Simulation summary

Calculations on the reaction C5H5* → C5H4* + H* (ligand's decomposition on a metal; following CpH → C5H5* + H) on bare Al(111) (1.10 nm² cell) with RPBE//r2SCAN+rVV10 (remark: a lower path may exist) yield a reaction barrier of 2.09 eV and a reverse barrier height Eb,rev of 1.11 eV.
Calculations on the reaction O-SiMe3* + AlCl3 → O-AlCl2* + SiMe3Cl (inhibitor's displacement; following O-H* + SiMe3(NMe2) → O-SiMe3* + HNMe2; the grafted Si is bonded to one O of the surface) on α-cristobalite SiO2(101) with 4.9 single silanols per nm² (1.63 nm² cell) with RPBE//r2SCAN+rVV10 (remark: not checked against measurements; a higher saddle may lie on the way; other bonds change too) yield an Ea, largest rise from a local minimum to a saddle point of 1.28 eV and a reverse barrier (largest rise from a minimum to a saddle) of 1.03 eV.
Calculations on the reaction H* + H* → H2(g) (recombinative desorption) at facing atoms of two dimer rows (Ge-H and Ge-H) on (001)-(2×1) surface of Ge, clean away from the reaction site (2.56 nm² cell) with HSE06-D3(BJ)//r2SCAN+rVV10 (remark: r2SCAN+rVV10 missed its lab check on barriers) yield a reaction barrier of 1.90 eV and an activation energy of the reverse reaction starting from the adsorbed products of 1.23 eV.
With r2SCAN+rVV10, we obtain for the reaction O-ZnMe* + H2O → O-Zn(OH)* + CH4 (co-reactant's ligand exchange; following O-H* + ZnMe2 → O-ZnMe* + CH4; the grafted Zn is bonded to one O and one OH of the surface) on hydroxylated rutile-SnO2(110) carrying 4.7 terminal OH nm⁻² and 4.7 bridging OH nm⁻² (1.29 nm² cell) (remark: this method missed its lab check on barriers; sensitive to the slab's thickness) a forward reaction barrier from the adsorbed state of 1.10 eV and an apparent barrier referenced to separated reactants of 0.20 eV.
With rev-vdW-DF2//r2SCAN+rVV10, we obtain for the etch step (*Si)SiF3 + *Ge-F → *Si-*Ge + SiF4(g), where the two that stay were already bonded before the step (SiF4 leaving, with a neighbour's F; once the site has reacted with 2 F2) on (2×1)-reconstructed Si0.5Ge0.5(100) surface with each dimer atom terminated by one fluorine atom (at the Si that starts bonded to F at 1.56, F at 1.58, F at 1.60 and Si at 2.33 Å, whose 2.33 Å bond breaks, 1.22 nm² cell) (remark: r2SCAN+rVV10 missed its lab check on barriers; one random arrangement of the alloy) an activation barrier of 0.88 eV.
Calculations on the reaction NH3(g) + CH3* → NH2* + CH4(g) (exchange with a surface group; the molecule's H atom bonds to the surface group's C atom, and the rest of the molecule stays on the surface) at a surface In atom on otherwise clean InN(11-20) surface (a neighbouring N bears H, 1.40 nm² cell) with HSE06-D3(BJ)//r2SCAN+rVV10 (remark: not checked against measurements) yield a forward reaction barrier from the adsorbed state of 1.81 eV, an apparent barrier referenced to separated reactants of 0.25 eV and an activation energy of the reverse reaction starting from the adsorbed products of 0.41 eV.
Calculations on the etch step (*N)3SiF + HF(g) → (*N)2SiF2 + *NH (HF breaking the Si-N back bond) on (10-10) face of beta-Si3N4 carrying 4.5 NH2 and 4.5 NH groups per square nanometer (1.32 nm² cell) with HSE06-D3(BJ)//r2SCAN+rVV10 with a CCSD(T) cluster correction (remark: r2SCAN+rVV10 missed its lab check on barriers; a higher saddle may lie on the way) yield a ΔE‡ relative to the adsorbed reactants of 2.13 eV, a ΔE‡ measured from the separated reactants of 1.25 eV and a back-reaction barrier of 1.56 eV.
With HSE06-D3(BJ)//r2SCAN+rVV10 with a CCSD(T) cluster correction, we obtain for the etch step (*Si)3CH + NF2(g) → (*Si)3C• + NHF2(g) (NF2• taking H) on (000-1)-oriented 4H-SiC in which every outermost carbon atom carries one hydrogen atom (0.98 nm² cell) (remark: this method missed its lab check on barriers; its electronic state is in doubt; on the hexagonally stacked one of this polytype's two terraces; semilocal DFT tends to lower or remove radicals' barriers) a ΔE‡ relative to the adsorbed reactants of 1.01 eV and an overall energy barrier (largest increase from any state to a subsequent one, including desorption) of 1.22 eV.
With rev-vdW-DF2//r2SCAN+rVV10, we obtain for the reaction In (adatom) + As (top layer) → In (top layer) + As (adatom) (an adatom's exchange into the top layer) on clean Si(001)-2×1, with its top layer of As (2.36 nm² cell) (remark: not checked against measurements; a higher saddle may lie on the way) a reaction barrier of 1.40 eV and a reverse barrier height Eb,rev of 0.54 eV.
With ωB97M-V//r2SCAN+rVV10, we obtain for the etch step *HfF + HF(g) → *HfF-F + H (on 1 O), where F is shared with Hf (HF splitting its H-F bond; once the site has reacted with 1 HF) on clean monoclinic HfO2(-111) surface (1.31 nm² cell) (remark: not checked against measurements; a higher saddle may lie on the way; the saddle covers only a later part of the step) an energy barrier from the start of the reaction path of 0.05 eV and an energy of the TS referenced to the separated reactants of -1.40 eV.
Calculations on the reaction AsH2C(CH3)3(g) → AsHC(CH3)3* + H* (dissociative adsorption) at the two atoms of one dimer (bare As and bare As) on clean GaAs(001)-β2(2×4) (the dimer is a top one, 2.55 nm² cell) with RPBE//r2SCAN+rVV10 (remark: r2SCAN+rVV10 missed its lab check on barriers; a higher saddle may lie on the way; the adsorbed state is at another site) yield a forward reaction barrier from the adsorbed state of 2.12 eV.
With r2SCAN on r2SCAN+rVV10 geometries, we obtain for the reaction Si-CH3 + HBr → Si-Br + CH4 of one molecule with one Si-CH3 bond in porous OSG low-k dielectric (SiCOH) with Si:CH3 = 3:2 (represented by Si27C18O45H54) (at the bond with the lowest transition state found) (remark: barely checked against measurements; the glass is a bond-switching model; probably about 0.2 eV too low, to judge by coupled cluster on molecules) a barrier height from the molecule's lowest-energy configuration adjacent to the bond of 1.67 eV.